First-principles data

We ran hybrid DFT (HSE06) on Ti substituting for In in InGaAl2P4 (Amm2) (1 in 4) and found that its calculated highest occupied to lowest unoccupied eigenvalue gap is 1.533 eV, its M_tot per cell is 1 μB and its largest atomic spin magnetic moment is 0.852 μB.

We ran r2SCAN0 on a rhodium-on-calcium substitution in fluorite calcium fluoride (1 in 8) and found that its calculated highest occupied to lowest unoccupied eigenvalue gap is 5.867 eV, its M_tot per cell is 3 μB and its largest atomic spin magnetic moment is 2.420 μB.

We ran DFT (PBEsol) on neutral antisite antimony on the gallium sublattice (next to 4 P) in In2Ga3P3Sb2 (Cm) (30-atom cell) and found that its calculated highest occupied to lowest unoccupied eigenvalue gap is 0.000 eV.

When a neutral nitrogen vacancy in CaAsN (P2_1/m) (48-atom cell) is calculated with DFT (PBEsol), the calculated highest occupied to lowest unoccupied eigenvalue gap is 0.000 eV.

We ran hybrid DFT (HSE06) on Sb substituting for Te (site 4 of 6) in Cd6HgSeTe6 (R3m) (1 in 18) and found that its calculated highest occupied to lowest unoccupied eigenvalue gap is 0.000 eV.

When 1T-titanium disulfide is calculated with vdW-DF3-opt2, the calculated highest occupied to lowest unoccupied eigenvalue gap is 0.000 eV.

When a bromine-on-selenium substitution (next to 3 In) in In4SnSe8 (R3m) (1 in 16) is calculated with hybrid DFT (HSE06), the calculated highest occupied to lowest unoccupied eigenvalue gap is 0.000 eV.

We ran DSH on a tin-on-indium substitution in InGa5S6 (P3m1) (1 in 4) and found that its calculated highest occupied to lowest unoccupied eigenvalue gap is 0.000 eV.

When a lead-on-copper substitution in stannite copper cadmium tin sulfide (I-42m) (1 in 8) is calculated with AK13, the calculated highest occupied to lowest unoccupied eigenvalue gap is 0.000 eV.

When an indium-on-cadmium substitution in CdSnZn2O4 (Pm) (1 in 4) is calculated with HSE06+D3(BJ), the calculated highest occupied to lowest unoccupied eigenvalue gap is 0.000 eV.

We ran DFT (r2SCAN) on Br substituting for Te (next to 6 Sn) in PbSnSeTe (R-3m) (1 in 8) and found that its calculated highest occupied to lowest unoccupied eigenvalue gap is 0.000 eV.

We ran DD-PBE0 on a neutral Zn-on-Sn antisite in ZnGa2SnN4 (I-4) (40-atom cell) (remark: doubtful: the run may have ended in a false, metastable or unconverged electronic or spin state) and found that its calculated highest occupied to lowest unoccupied eigenvalue gap is 0.000 eV.

When a neutral Ga interstitial in Ga6P2AsSb3 (P1) (24-atom cell) is calculated with DFT (PBEsol), the calculated highest occupied to lowest unoccupied eigenvalue gap is 0.000 eV.

When a germanium-on-antimony substitution (site 3 of 4) in a sheet of In2Sb4Se4Te5 (12.5% Ge) is calculated with hybrid DFT (HSE06), the calculated highest occupied to lowest unoccupied eigenvalue gap is 0.000 eV.

We ran hybrid DFT (HSE06) on Sb substituting for Cd in Ag2CdSiSSe3 (Cm) (1 in 4) and found that its calculated highest occupied to lowest unoccupied eigenvalue gap is 0.000 eV.

When a neutral Ga vacancy (next to 3 N and 1 P) in Ga6N2P3As (P3m1) (48-atom cell) is calculated with hybrid DFT (HSE06) (remark: doubtful: the moment doesn't fit the electron count, so bands are partly filled on this k-mesh), the calculated highest occupied to lowest unoccupied eigenvalue gap is 0.000 eV, the M_tot per cell is 2 μB and the largest atomic spin magnetic moment is 0.482 μB.

When a neutral manganese vacancy in manganese dioxide (Fd-3m) (24-atom cell) is calculated with DFT (PBEsol) (remark: not the ground state), the calculated highest occupied to lowest unoccupied eigenvalue gap is 0.000 eV.

When a nickel-on-copper substitution in stannite-type Cu2HgSiTe4 (1 in 10) is calculated with DFT (r2SCAN), the calculated highest occupied to lowest unoccupied eigenvalue gap is 0.000 eV.

When an iridium-on-tantalum substitution in M'-yttrium tantalate (1 in 4) is calculated with DD-r2SCANH, the calculated highest occupied to lowest unoccupied eigenvalue gap is 2.462 eV, the M_tot per cell is 2 μB and the largest atomic spin magnetic moment is 0.962 μB.

When neutral interstitial manganese in manganese tungstate (Cmcm) (36-atom cell) is calculated with DFT (r2SCAN) (remark: not the ground state), the calculated highest occupied to lowest unoccupied eigenvalue gap is 0.525 eV.

We ran rVV10 on an iodine-on-tellurium substitution (site 7 of 8) in Sb6SeTe8 (P3m1) (1 in 32) and found that its calculated highest occupied to lowest unoccupied eigenvalue gap is 0.000 eV.

We ran PBEsol+D3(BJ) on a neutral P interstitial in wurtzite BP (P63mc) (36-atom cell) and found that its calculated highest occupied to lowest unoccupied eigenvalue gap is 0.000 eV.

When Pb substituting for Al (site 1 of 2) in SrAl4O7 (C2/c) (1 in 16) is calculated with DD-RSH-CAM, the calculated highest occupied to lowest unoccupied eigenvalue gap is 3.930 eV, the M_tot per cell is 1 μB and the largest atomic spin magnetic moment is 0.315 μB.

We ran DD-r2SCANH on a neutral Al-on-P antisite (site 2 of 2) in GaAl5N4P2 (Cm) (24-atom cell) and found that its calculated highest occupied to lowest unoccupied eigenvalue gap is 0.000 eV.